crystal  space group  functional  energy of formation [eV/atom]
LaCuOTe  P4/nmm  DFT (r2SCAN)  -2.09